[r2SCAN meta-GGA] cubic Zr6AuIn (space group Pm-3): Fermi velocity v_F (rms) = 0.31 ×10⁶ m/s, logarithmic moment ω_ln of the Eliashberg function = 15 meV, Allen–Dynes root-mean-square phonon frequency ω_2 = 16 meV, λ⟨(ħω)²⟩ = 120 meV², λ-weighted median phonon energy = 15 meV, energy of the highest-frequency phonon mode = 30 meV